HSE06-D3(BJ)//r²SCAN+rVV10 predicts that the reaction O-H* + AlMe2(OiPr) → O-AlMe(OiPr)* + CH4 (AlMe2(OiPr) = isopropoxodimethylaluminium) on amorphous SiO2 surface with an OH density of 4.1 nm⁻² (lateral cell area: 1.45 nm²) (remark: r2SCAN+rVV10 missed its lab check on barriers; one patch of a glass that a learned potential made; the slab has a lower form) has a transition-state energy (relative to the separated reactants) of -1.12 eV.